Simulation summary

Compound; Symmetry; Method; Result
HfTiC; P6₃/mmc, no. 194; PBEsol; "shear modulus 96 GPa; elastic modulus (E) 237 GPa"
HgZnGa3As3Se2; Cm; r²SCAN+rVV10; E_f -0.47 eV per atom